Calculated properties

We ran r²SCAN+rVV10 on a freestanding HfO2 membrane with (001) faces and 6 cation layers, derived from the polar oIII polymorph (Pca2_1) (polar axis ∥ c, H2O coverage of 2 per 26 Å² cell on each face, face signs from as-cut P) (remark: not checked against measurements; the film left that phase as it relaxed, and what it became depends on the search) and found that its excess stress per face along the cell's 5.01 Å edge (positive if tensile) is -7.31 N/m, its excess stress per face perpendicular to the cell's 5.01 Å edge (positive if tensile) is -7.99 N/m and its magnitude of the shear excess stress per face along the cell's 5.01 Å edge is 0.10 N/m.